Calculations on N2H4* → NH2NH* + H* on ethylbenzene-precovered Mo(110) (1.1 molecules/nm²) (1.75 nm² cell, PhEt: ethylbenzene) with r²SCAN+rVV10//rev-vdW-DF2 (remark: not checked against measurements) yield a surface reaction energy ΔE, each adsorbate in its own cell of -1.40 eV. With r2SCAN, we obtain for the Co dopant in an asymmetrical Σ9 [1-10] (111)/(-1-15) tilt grain boundary of FCC Cu (one solute atom per 1.00 nm²) (remark: not checked against measurements) a free surface segregation energy E_seg (bulk Cu substitutional reference, most stable site on either fracture surface, exothermic negative) of 0.01 eV.